compound & symmetry & functional & remark & net spin moment [Bohr magnetons per atom] \\
\hline
CuMn4P4Rb3 & Amm2, orthorhombic & r2SCAN & - & 0.00 \\
AlB3O6 & Imm2, orthorhombic & r2SCAN & - & 0.00 \\
Ni2PdS6 & P21/c & r2SCAN+rVV10 & - & 0.00 \\
Ba2BiScO6 & Fm-3m & PBE & - & 0.00 \\
BeB4 & Pnnm & PBE & - & 0.00 \\
CuS4SnTi & Imma, orthorhombic & PBE & - & 0.00 \\
CuGeSc & R3m, rhombohedral & r2SCAN & - & 0.00 \\
LaYCl3 & C2/m & HSEsol & - & 0.00 \\
LiMnO4P & Cmcm, orthorhombic & PBE & - & 0.00 \\
BiNi3O6 & Cmcm, orthorhombic & r2SCAN+rVV10 & the magnetic order is undecided & 0.30 \\
AsCr2O6 & P4_2/mnm, tetragonal & r2SCAN & - & 0.56 \\
AuGaSe2 & Cc, monoclinic & r2SCAN+rVV10 & - & 0.00 \\
FLiRaSe & P4/nmm, tetragonal & r2SCAN+rVV10 & - & 0.00 \\
Co3Li4O8 & P4_132, cubic & r2SCAN+U & - & 0.00 \\
NZnZr2 & P6_3/mmc, hexagonal & r2SCAN+rVV10 & - & 0.00 \\
FeO6Ra2Ta & P4/mmm, tetragonal & PBE+U & - & 0.00 \\
MnO3V & I4_1/amd, tetragonal & r2SCAN+U & - & 1.20 \\
CuKO6Ru2 & C2/m, monoclinic & r2SCAN+rVV10 & - & 0.00 \\
CoMnSe2 & Cm, monoclinic & r2SCAN+rVV10 & - & 0.00 \\
SSeSr2 & Fd-3m, cubic & r2SCAN+rVV10 & - & 0.00 \\
Be8LiRh & P-6m2, hexagonal & PBE & - & 0.00 \\
AuGaO4Zn2 & P3m1, trigonal & r2SCAN & - & 0.00 \\
AlAuHf & F-43m, cubic & PBE & - & 0.00 \\
As4Fe3NiSr2 & P-1, triclinic & r2SCAN & - & 0.00 \\
F4NiRb2 & I4/mmm, tetragonal & r2SCAN+U & - & 0.00 \\
U2TcN2 & I4/mmm & r2SCAN & - & 0.59 \\
CaCo3Fe2 & P6/mmm, hexagonal & PBE & - & 1.60 \\
ZnAl2SiP4 & Pc & r2SCAN & - & 0.00 \\
Rb2PdH2 & I4/mmm & HSE06 & - & 0.00 \\
Ca2F8NaZr & P4/mmm, tetragonal & r2SCAN & - & 0.00 \\
AcMgTl & P6_3mc, hexagonal & PBE & - & 0.00 \\
Cl5OPS2 & P1, triclinic & r2SCAN+D4 & - & 0.00 \\